DFT-r2SCAN predicts that IrPt5 (space group C2/m) (at 8 GPa) has a density of states within about 0.2 eV of the Fermi level of 1.435 states/eV per atom.
vdW-DF predicts that Ta6Te3S (space group Amm2) (remark: doubtful) has a density of states within about 0.2 eV of the Fermi level of 0.616 states/eV per atom.
DFT-PBEsol gives Nb₉Ta (space group P4/mmm) (-1% isotropic strain within the (001) plane) (remark: doubtful: the k-mesh, or the interpolation on it, may be too coarse) a density of states within about 0.2 eV of the Fermi level of 1.484 states/eV per atom.
DFT-r2SCAN gives Pt₃MgLiSi (space group R3m) a density of states within about 0.2 eV of the Fermi level of 0.308 states/eV per atom.
HSE06+D3(BJ) gives Mo₂TiS₂Se₄ (space group P3m1) (ε_[1-100] = -1%, uniaxial) a density of states within about 0.2 eV of the Fermi level of 0.119 states/eV per atom.
DFT-PBEsol gives B11 AuTi (space group P4/nmm) (+1.5% isotropic strain within the (110) plane) a density of states within about 0.2 eV of the Fermi level of 0.525 states/eV per atom, a mean Fermi velocity of 3.995 10⁵ m/s, an energy relative to the unstrained cell of 6.900 meV/atom and a mean in-plane stress, positive in tension of 4.520 GPa.
optB86b-vdW gives Pd2In (space group C2/m) a density of states within about 0.2 eV of the Fermi level of 0.298 states/eV per atom.
GFN1-xTB (tight binding) predicts that Nb₂WS₄Se₂ (space group P3m1) (+3% isotropic strain within the (0001) plane) (remark: doubtful: it relaxed to a cell whose proportions differ from the given one's by over 8%) has a density of states within about 0.2 eV of the Fermi level of 1.075 states/eV per atom, an energy relative to the unstrained cell of 15.05 meV/atom and a mean in-plane stress, positive in tension of 4.226 GPa.
LDA (VWN) predicts that Cu₂RhTi (space group I4/mmm) has a density of states within about 0.2 eV of the Fermi level of 0.414 states/eV per atom and a mean Fermi velocity of 3.827 10⁵ m/s.
DFT-PBEsol predicts that WNb2Mo4 (space group R3m) has a density of states within about 0.2 eV of the Fermi level of 0.831 states/eV per atom.
OFR2 predicts that PbMo₃Nb₃Ge (space group R3) (ε_[0001] = +1%, uniaxial) has a density of states within about 0.2 eV of the Fermi level of 0.448 states/eV per atom.
DFT-r2SCAN gives Al₄CoHf₂ (space group Cm) (constrained to the Ti₂CoAl₄ lattice) a density of states within about 0.2 eV of the Fermi level of 0.583 states/eV per atom.
BEEF-vdW gives Cr3Ir (space group Pm-3m) a density of states within about 0.2 eV of the Fermi level of 1.349 states/eV per atom, a mean Fermi velocity of 3.850 10⁵ m/s, a shear modulus (Hill average) of 107.1 GPa, a Young's modulus (Hill average) of 283.9 GPa, an elastic constant C11 of 357.5 GPa and an elastic constant C12 of 226.4 GPa.
MVS gives Ti₂PSb (space group P6₃/mmc) (ε_[11-20] = +1%, uniaxial) a density of states within about 0.2 eV of the Fermi level of 0.343 states/eV per atom.
DFT-r2SCAN predicts that A15 IrV₃ (-1.2% isotropic strain within the (110) plane) (remark: doubtful) has a density of states within about 0.2 eV of the Fermi level of 0.603 states/eV per atom.
DFT-r2SCAN gives Cs₂Cd₂PBi (space group P4mm) (constrained to the Cs₂Cd₂AsBi lattice) a density of states within about 0.2 eV of the Fermi level of 0.079 states/eV per atom.
optPBE-vdW gives PtTi₂ZrSi₄ (space group Pm) (+0.8% isotropic strain within the (001) plane) a density of states within about 0.2 eV of the Fermi level of 0.520 states/eV per atom.
DFT-PBEsol gives Sc3ZrNi2 (space group P4/mmm) (on the lattice of Sc3ZrPd2) a density of states within about 0.2 eV of the Fermi level of 1.081 states/eV per atom.
DFT-r2SCAN gives KS₈ (space group C2/m) (at 1.5 GPa) a density of states within about 0.2 eV of the Fermi level of 0.431 states/eV per atom.
BEEF-vdW predicts that theta-CuAl₂ (space group I4/mcm) (+2.4% isotropic strain within the (100) plane) has a density of states within about 0.2 eV of the Fermi level of 0.344 states/eV per atom.
PBEsol+SOC predicts that GaLu₃O (space group Pm-3m) has a density of states within about 0.2 eV of the Fermi level of 0.576 states/eV per atom.
HISS predicts that Ti6AlSnC2 (space group Fm-3m) has a density of states within about 0.2 eV of the Fermi level of 0.442 states/eV per atom.
PBEsol+D3(BJ) predicts that iodine (space group I4/mmm) (at 2 GPa) has a density of states within about 0.2 eV of the Fermi level of 0.450 states/eV per atom and a mean Fermi velocity of 13.24 10⁵ m/s.
LDA (VWN) gives Sn₂Cd₂STe₃ (space group P4mm) (constrained to the Pb₂Sn₂STe₃ lattice) a density of states within about 0.2 eV of the Fermi level of 0.276 states/eV per atom.
DFT-r2SCAN predicts that NiIrZr₂ (space group Amm2) has a density of states within about 0.2 eV of the Fermi level of 0.755 states/eV per atom and a mean Fermi velocity of 3.452 10⁵ m/s.
OFR2 gives NiCo₃ (space group R-3m) (+1.5% isotropic strain within the (0001) plane) a density of states within about 0.2 eV of the Fermi level of 1.069 states/eV per atom, a mean Fermi velocity of 3.040 10⁵ m/s, a spin polarisation near the Fermi level of -72.44 % and a largest spin moment on one atom of 1.714 μB.
DFT-PBEsol predicts that FeSc₄ (space group I4/m) (ε_[001] = +3%, uniaxial) has a density of states within about 0.2 eV of the Fermi level of 1.099 states/eV per atom, an energy relative to the unstrained cell of 6.758 meV/atom and a uniaxial stress, positive in tension of 3.355 GPa.
BEEF-vdW gives Cu₇Ni₃ (space group Cm) a density of states within about 0.2 eV of the Fermi level of 0.568 states/eV per atom.
rVV10 gives CoNbSe₂ (space group P-4m2) (+3.6% isotropic strain within the (001) plane) a density of states within about 0.2 eV of the Fermi level of 0.827 states/eV per atom, a mean Fermi velocity of 1.553 10⁵ m/s, a spin polarisation near the Fermi level of -5.05 %, a largest spin moment on one atom of 0.876 μB, a magnetocrystalline anisotropy per volume (positive for an easy axis) of -0.280 MJ/m³ and an orbital moment of the most magnetic element of 0.037 μB.
DFT-PBEsol predicts that WTaCo3Ir (space group R3m) has a density of states within about 0.2 eV of the Fermi level of 1.268 states/eV per atom.
r2SCAN+rVV10 gives PdTiSi₂ (space group P4/mmm) (+2% isotropic strain within the (001) plane) a density of states within about 0.2 eV of the Fermi level of 0.456 states/eV per atom.
DFT-PBEsol gives Pb₂AuPt (space group P-3m1) a density of states within about 0.2 eV of the Fermi level of 0.440 states/eV per atom and a mean Fermi velocity of 8.568 10⁵ m/s.